{"formula": "a-InGaZnO₄ with 6.9 surface OH sites per nm²", "case": "band of the antisymmetric Si-Cl stretch of Cl bonded to Si (3 modes per cell) at the reacting site before the step O-H* + O-Si(SiCl3)Cl2* → (O)2Si(SiCl3)Cl* + HCl (earlier: Si2Cl6 binds at O-H and loses Cl as HCl; SiCl3 = trichlorosilyl), slab model with a cell area of 1.2 nm²", "xc": "GGA-PBEsol", "remark": "one small patch, and a learned potential made the glass", "avg. bond length (stretching bonds) [Å]": 2.053}
{"formula": "a-SiOCN containing 11 at.% H (Si₄₀O₄₀N₁₈C₁₀H₁₄ cell)", "case": "reaction Si-C + H2S → Si-SH + H-C of one molecule with one Si-C bond, typical Si–C bond of 1.88 Å, attacked Si: 2 O, 1 N, 1 C, leaving C: 4 Si at 105°/111°/122° to the bond", "xc": "transition-state theory on r²SCAN+rVV10", "remark": "not checked against measurements; the glass is a bond-switching model; no tunnelling or back reaction", "log10 of the pre-exponential factor in s⁻¹ at 25 °C, including the zero-point contribution": 13.1, "log₁₀ of the elementary-step rate constant in s⁻¹ once the molecule has reached the bond, at 400 °C": -8.9, "log10 of the reaction rate per bond in s⁻¹ at 400 °C, in equilibrium with the gas at 1 bar": -13.5, "log10 of the pre-exponential factor in s⁻¹ at 400 °C, including the zero-point contribution": 12.4, "log₁₀ of the elementary-step rate constant in s⁻¹ once the molecule has reached the bond, at 900 °C": 0.0, "log10 of the reaction rate per bond in s⁻¹ at 900 °C, in equilibrium with the gas at 1 bar": -5.5}
{"formula": "Ta4N5", "sg": "I4/m", "case": "Re on Ta's site, rich limits set by the pure elements or spontaneous vacancies, ignoring other compounds", "xc": "RPBE on r²SCAN geometries", "remark": "not checked against measurements", "solution energy of Re under Ta-rich conditions, relative to bulk Re [eV]": 3.29, "solution energy of Re under N-rich conditions, relative to bulk Re [eV]": 1.52}
{"formula": "an adlayer of NO on Rh(100)", "case": "1.16 nm² cell", "xc": "rev-vdW-DF2", "remark": "at best metastable in rev-vdW-DF2; a forced packing, past saturation", "φ (coverage 15.5 nm⁻²) [eV]": 6.07, "Bader net charge per adsorbed species (mean) at 15.5/nm² [e]": -0.31}
{"formula": "splitting of chemisorbed HCl into chlorine and hydrogen adatoms on Ru(0001) pre-covered by chlorine at 6.9 atoms/nm²", "case": "periodic surface cell of 1.02 square nanometres", "xc": "rev-vdW-DF2", "remark": "not checked against measurements; an adsorbed state may be short-lived", "surface reaction energy ΔE, each adsorbate in its own cell [eV]": -0.73}
{"formula": "a-In–Ga–Zn–O with cation ratio In:Ga:Zn = 1:4:1", "case": "O atom (bonded to 1 In and 2 Ga; 3.03 Å from the defect) at interstitial H (charge +1; as a hydroxyl; nearest metals Ga at 2.4 Å, Ga at 2.4 Å, Ga at 2.8 Å, Zn at 3.0 Å and Ga at 3.1 Å)", "xc": "LAK on r²SCAN geometries", "remark": "such values missed their lab check; a learned potential made the glass", "electric quadrupole coupling constant C_Q of the O-17 nucleus [MHz]": 5.07}
{"formula": "the gas-phase dissociative ionization e⁻ + ZnH(NHtBu) → ZnH + NHtBu⁺ (rearranged) + 2 e⁻", "xc": "CCSD(T)//ωB97X-D3(BJ)", "remark": "not checked against measurements", "thermochemical onset at 0 K [eV]": 8.65}
{"formula": "HfZrO4", "sg": "Pc", "case": "Al on Zr's site next to Y on Zr's site, polar orthorhombic phase, Hf and Zr in alternate (001) planes, charge -1, spin 1/2, about C1 symmetry, nucleus: Zr with 7 O at 2.06 to 2.25 Å, 3.6 Å from the atom with the most spin", "xc": "HSE", "remark": "this charge is never the stable one; the isotropic part is numerically unsure by about 3 MHz; the isotropic part lacks core polarization", "⁹¹Zr principal hyperfine coupling constant of smallest magnitude [MHz]": 4.03, "A(⁹¹Zr) principal value (middle in magnitude) [MHz]": 4.77, "largest-magnitude principal value of the ⁹¹Zr hyperfine tensor [MHz]": 5.00}
{"formula": "indium metal (In)", "sg": "I4/mmm", "case": "bct, sheared along [111̄] on (011), all other stress components zero", "xc": "GGA-PBEsol", "remark": "the same calculation in r2SCAN missed its lab check; in r2SCAN the structure is unstable, or nearly so, even before it's strained; so low a stress is rough, and there may be a later peak; the structure may change to another form before the highest stress; the functionals may not fail in the same way; earlier instabilities weren't tested", "ideal shear strength (first maximum of the true stress) [GPa]": 0.63}
{"formula": "gaseous La(NH2)(NMe2)2", "case": "name: amidobis(dimethylamido)lanthanum", "xc": "G0W0@ωB97X-D3(BJ)//ωB97X-D3(BJ)", "remark": "not checked against measurements", "electron binding energy of occupied level 13, numbered downward from the highest with degenerate levels taken together [eV]": 22.3, "electron binding energy of occupied level 14, numbered downward from the highest with degenerate levels taken together [eV]": 23.5, "electron binding energy of occupied level 15, numbered downward from the highest with degenerate levels taken together [eV]": 24.2, "electron binding energy of occupied level 16, numbered downward from the highest with degenerate levels taken together [eV]": 24.7, "electron binding energy of occupied level 17, numbered downward from the highest with degenerate levels taken together [eV]": 25.4, "electron binding energy of occupied level 18, numbered downward from the highest with degenerate levels taken together [eV]": 26.8}
{"formula": "Pt(111), with a quarter layer of O in fcc hollows (2×2)", "case": "surface O atom (bonded to Pt, and to C of the adsorbate; 0.9 Å above the adsorbate-free surface's top heavy atom) beside reacted pyridine (split into C5H4N (on O and Pt) and H (on Pt)), coverage 0.94 per nm²", "xc": "PBEsol ΔSCF on r²SCAN+rVV10 geometries", "remark": "its lab check passed, but had no case like this; other products may be lower", "O 1s core-level binding energy relative to E_F (calibrated against one experimental peak) [eV]": 530.67}
{"formula": "reaction Mo(C6H6)2* → Mo(cyclo[CCHCHCHCHCH])(C6H6)* + H* on Si-terminated Mo5Si3(110)", "xc": "harmonic transition-state theory on optB88-vdW//rev-vdW-DF2", "remark": "the same calculation in rev-vdW-DF2 missed its lab check on barriers", "base-10 logarithm of the forward reaction rate constant in s⁻¹ at 200 °C": 5.1, "base-10 logarithm of the forward reaction rate constant in s⁻¹ at 300 °C": 6.4, "base-10 logarithm of the forward reaction rate constant in s⁻¹ at 400 °C": 7.3, "log10(k_rev/s⁻¹) at 300 °C, per site at unit coverages": -10.8, "log10 γ at 300 °C, γ = reaction probability per gas-surface collision": -0.3}